Simulation summary

LuCuO2 (P63/mmc), -0.5% biaxial strain in the (10-10) plane
functional: r²SCAN+D3(BJ)-ATM
volume: 14 Å3/atom

AlPt6Zr (#123)
functional: DFT (r2SCAN)
density of states within about 0.2 eV of the Fermi energy: 0.479 states/eV per atom

PbGe3 (#122)
functional: DFT (r2SCAN)
density of states within about 0.4 eV of the Fermi energy: 0.075 states/eV per atom

Zr2B (#166)
functional: PET-OMAD-S (machine-learned potential)
ΔEf: -0.5 eV per atom

ordered Na1.5Li0.5ZrSe3 (#12)
functional: DFT (r2SCAN)
volume: 23 Å3/atom

InGa4Bi5 (I-4m2)
functional: DFT (r2SCAN)
wavenumber of the lowest-lying optical phonon at the Brillouin zone centre (negative if imaginary): 26.32 1/cm

P3S3O2 (#139)
functional: r²SCAN+D3(BJ)
ΔEf: -0.1 eV per atom

CuGaZn (P4/nmm)
functional: DFT (r2SCAN)
ΔEf: 0.0 eV per atom

BiLi2RbBr3Cl3 (#1)
functional: r²SCAN+D4
effective mass of electrons: 1.07 m_e

ordered ZrTiGe0.5Si0.5 (#99), (001) biaxial strain, ε∥ = +2%, ε⊥ = 0
functional: DFT (r2SCAN)
remark: without LO-TO splitting
highest optical phonon frequency at Γ: 329 1/cm

SnGeTiO6 (#149)
functional: rigid-ion Morse (force field)
bulk modulus: 224 GPa

Cu2Au3V (#123)
functional: DFT (PBEsol)
remark: not the ground state; doubtful
volume: 14 Å3/atom

AlRhPdTa (#139)
functional: PET-OMAD-S (machine-learned potential)
G_VRH: 95.51 GPa
Hill-averaged Young's modulus: 247.5 GPa
maximum zone-centre phonon frequency ω_max of the modelled cell: 352.0 1/cm
enthalpy of mixing ΔH_mix from the P4/mmm end members TaRh2Al and TaPd2Al: 1.782 meV per atom
VRH Poisson's ratio: 0.296
isotropic aggregate VP: 5.253 km/s

W5Ta3 (#119)
functional: DFT (PBEsol)
bulk modulus: 279 GPa

RuWV4 (#123)
functional: DFT (r2SCAN)
ρλ figure of merit for c-axis transport: 13.67 10⁻¹⁶ Ω m²

Bi2BaO4 (#12)
functional: HSE06+D3(BJ)
wavenumber of the lowest-lying optical phonon at the Brillouin zone centre (negative if imaginary): 42.54 1/cm